| compound | symmetry | method | wavelength (dip in reflectance) [nm] | reflectance (dip in reflectance) [%] |
|---|---|---|---|---|
| Ca2AuZn3Ge4 | P-4m2 | r2SCAN | 560 | 48 |
| Ba2Ag4GeSb3 | P-4m2 | r2SCAN+rVV10 | 620 | 35 |